Calculated properties

With B3LYP-D4/C-PCM with 12 explicit outer waters, we obtain for [Pt(C3H2O4)2]2− in water (square planar, singlet, ligand bound by 4 carboxyl O; ligand, in any protonation state: malonate) a mean bond length from Pt to the ligand's carboxyl O of 2.019 Å, a number of hydrogen bonds donated to the outer waters of 0.00 and a number of hydrogen bonds accepted from the outer waters of 10.